Computed values

Formula; Case; Functional; Remark; Reactant-complex free energy at 25 °C, referenced to the free reactants [kJ/mol]; G_rel of the 1st TS (forming Sn–O bond, 25 °C, zero at separated reactants) [kJ/mol]; Intermediate free energy referenced to the free reactants (bond not yet broken, entering group other than water bonded to the metal, 25 °C) [kJ/mol]; ΔG‡ of the second TS (Sn–O scission with H transfer, 25 °C) measured from the separated reactants [kJ/mol]; Gibbs free energy change from the separated reactants to the product complex at 25 °C [kJ/mol]
Sn-O cleavage by aqueous acetic acid in a Sn(OH)3-OSn(OH)3 cluster representing SnO2; 3 additional explicit H₂O, etchant at 1 mol L⁻¹, path starting with binding of the new group at the metal center; ωB97M-V/SMD//B3LYP-D4; "this method missed its lab check; includes the metal's uptake of water; the metal may hold too few waters; forms with a further bridge, which can be much lower, were left out"; -81.5; -65.7; -108.5; -62.8; -93.2